Formula & Symmetry & Method & Distance to the next valence band [eV] \\
\hline
As$_2$Fr$_4$Zn & No. 166 & r2SCAN+rVV10 & 0.28 \\